According to DD-r2SCAN, the Be(Ga)–Ti(Ga) pair in monoclinic Ga2O3 (lowest formation energy configuration for each q) (remark: not checked against measurements) has a defect relaxation volume for q = 0 of -6.1 Å3, a strain derivative of the formation energy in charge state 0 under tensile biaxial strain in the (001) plane of 121 meV/% and a strain coefficient of the formation energy for uniaxial stress along [100], tension positive, charge state q = 0 of 17 meV/%.